formula & space group & case & method & remark & result \\
\hline
titanium trialuminide & I4/mmm & interstitial fluorine diffusion, fast-diffusion direction, which lies in the (001) plane, HF/H₂ atmosphere at 1 bar per gas, dilute-limit model excluding compound formation & RPBE + harmonic transition-state theory on rescaled r²SCAN geometries and vibrations & not checked against measurements & log10 P (permeability in atoms/m/s, T = 100 °C) -7.1; log10 P (permeability in atoms/m/s, T = 400 °C) 3.9; log10 P (permeability in atoms/m/s, T = 800 °C) 9.1 \\
monoclinic hafnium oxide & P2₁/c & complex formed by hydrogen in an interstitial position and strontium at the hafnium position, N↑ − N↓ equivalent to 1 μB at q = +2 and 0 μB at q = +1, higher-lying local minimum at q = +1 & HISS & - & mass-weighted displacement ΔQ between charge states +2 and +1 3.62 amu^½ Å; largest single-atom relaxation between charge states +2 and +1 0.16 Å \\
an isolated pair of neutral O and Cr atoms & - & lowest electronic state found, the interaction energy over the bare nuclei's repulsion & scalar-relativistic r²SCAN & not checked against measurements & screening function χ at an internuclear separation of 0.9 Å 0.0114; screening function χ at an internuclear separation of 1 Å 0.00680; screening function χ at an internuclear separation of 1.1 Å 0.00349; screening function χ at an internuclear separation of 1.2 Å 0.00108; screening function χ at an internuclear separation of 1.3 Å -0.000654; screening function χ at an internuclear separation of 1.4 Å -0.00178 \\
aqueous equilibrium [Zr(OH)2(H2O)6]²⁺ + Cl⁻ + H⁺ ⇌ [ZrCl(OH)(H2O)6]²⁺ + H2O & - & - & ωB97M-V/SMD//B3LYP-D4 with 12 explicit outer waters plus a DLPNO-CCSD(T) correction found without them & not checked against measurements, and ωB97M-V/SMD's mean absolute error on binding constants is 1.8 log units & log_10 K (25 °C) 0.6 \\
Si(100)-(2×1), with one Cl on each dimer atom & - & O atom (in CH2O2; bonded to C, and to Si of the surface) of reacted HCOOH (inserted into a surface Si-Si bond), coverage 0.85 per nm² & PBEsol ΔSCF on r²SCAN+rVV10 geometries & other products may be lower & E_B(O 1s) (adsorbate-free surface E_vac = 0, calibrated to one experimental line) 537.35 eV \\
one Rh atom on free-standing monolayer InSe with one Se vacancy in the upper face & - & where it lands from above, in a periodic sheet of 63 atoms & r²SCAN+rVV10 & - & top filled electronic level, measured from the vacuum level on the side where the atom sits -6.03 eV; LUMO energy relative to the vacuum level on the atom's side -5.44 eV \\
amorphous In-Ga-O with In:Ga = 1:2 & - & O atom (neighbours In at 2.15 Å (which has 6 O), In at 2.17 Å (6 O), In at 2.18 Å (5 O); 3.96 Å from the defect) at an O vacancy holding one H (charge 0; as H on metal; the missing O was bonded to 2 In and 1 Ga; nearest metals Ga at 1.6 Å, In at 2.2 Å, In at 2.7 Å, Ga at 3.1 Å and Ga at 3.4 Å) & HSE06 on r²SCAN geometries & not checked against measurements; a learned potential made the glass; this form is never the stable one in HSE06 & ¹⁷O Fermi contact term -109 MHz; principal value of A(¹⁷O) with the smallest magnitude -97.0 MHz; ¹⁷O HFC tensor principal value of intermediate magnitude -98.0 MHz; ¹⁷O hyperfine principal value (largest in magnitude) -132 MHz \\
the aqueous half-reaction [SeO4]²⁻ + 2 H⁺ + 2 e⁻ ⇌ [SeO3]²⁻ + H2O & - & - & ωB97M-V/C-PCM//B3LYP-D4 with no outer waters & the same calculation in ωB97M-V/SMD missed its lab check & standard reduction potential vs. SHE 0.52 V \\
amorphous phase of In-Ga-Zn-O with 1:2:1 cation stoichiometry & - & Ga atom (bonded to 4 O at 1.80 to 1.93 Å), melt-quench model no. 2, without defects & LAK on r²SCAN geometries & such values missed their lab check; a learned potential made the glass & ⁷¹Ga quadrupole coupling C_Q (eQV_zz/h) 20.3 MHz \\
low quartz (silica) & - & complex formed by an oxygen-site vacancy and sulfur at the oxygen position, N↑ − N↓ equivalent to 1 μB at q = +1 and 0 μB at q = 0, higher-lying local minimum at q = 0 & HISS & one charge is never the lowest (negative U); such values missed their lab check & E(q = +1, R_eq of q = 0) − E(q = +1, R_eq of q = +1) 1.49 eV; Huang–Rhys factor S for relaxation in charge state +1 from the geometry of charge state 0 35; energy of the effective phonon mode at charge +1, 1D configuration coordinate for the +1/0 transition 36 meV; E(q = 0, R_eq of q = +1) − E(q = 0, R_eq of q = 0) 1.55 eV; Huang–Rhys factor S for relaxation in charge state 0 from the geometry of charge state +1 34; energy of the effective phonon mode at charge 0, 1D configuration coordinate for the +1/0 transition 38 meV \\
adsorbate-free Rh(111) & - & reaction H2 → H* + H* (dissociative adsorption), in-plane supercell area 0.99 nm² & RPBE//r²SCAN+rVV10 & not checked against measurements; its electronic state is in doubt; r2SCAN+rVV10's magnetism here may be an artefact & E_ads before reaction (negative = bound) -0.21 eV; reaction energy ΔE, separated reactants → product -0.69 eV \\
hydroxylated monoclinic ZrO₂(1̄11) surface (4.5 bridging OH/nm²) & - & Cl atom (in Cl3Si; bonded to Si) of the adsorbed product of the step O-H* + SiCl4 → O-SiCl3* + HCl, adsorbate coverage of 0.75 per nm² & HSE06 ΔSCF on r²SCAN+rVV10 geometries & its lab check passed, but had no case like this; the product may have lower forms & E_B(Cl 2p3/2) (adsorbate-free surface E_vac = 0, calibrated to one experimental line) 205.06 eV \\
tetragonal Mo2B & I4/mcm & r2SCAN structure & HSE06 + Boltzmann transport with a constant mean free path & the same calculation in r2SCAN missed its lab check; the lattice has imaginary phonons at 295 K in one or more functionals & apparent carrier density 1/(e·abs(⟨R_H⟩)) at 295 K 3.03 ×10²² cm⁻³; μ_H/λ at 295 K (mean free path λ in nm) 2.36 cm² V⁻¹ s⁻¹ \\
bare C54-TiSi2(001) & - & inhibitor layer of trimethoxy(propyl)silane (bound by Si(nPr)(OMe)3 → SiC5H13O2* + CH3O*), 1.57 nm² cell & r²SCAN+rVV10 & this method missed its lab check on layers' densities and losses; sensitive to the site; the slab has a lower form & mean reaction energy of the molecules added between 0 and 0.6 per nm² -2.63 eV; mean reaction energy of the molecules added between 0.6 and 1.3 per nm² -2.70 eV; mean reaction energy of the molecules added between 1.3 and 1.9 per nm² -1.31 eV \\
pseudomorphic W/Mo(110) & - & film thickness 1 ML & r²SCAN+rVV10 & - & electron work function 4.99 eV; shortest distance between the first layer and substrate Mo atoms 2.66 Å; QTAIM (Bader) charge per atom of the first layer -0.10 e; unsigned Hirshfeld spin moment per atom in the outermost layer 0.00 Bohr magnetons; top-layer d-band center, ε_d − E_F 0.02 eV \\
amorphous In-Zn-O with In:Zn = 5:1 & - & hydroxyl's O at interstitial H (charge -1; with two electrons trapped on metals) & HSE06 ΔSCF on r²SCAN geometries & a learned potential made the glass; most sites may ionize in a larger cell; most sites include a lasting rearrangement of the glass; most sites are probably less stable than at charge +1 & O 1s ΔBE spread (1σ over 8 sites) 0.40 eV \\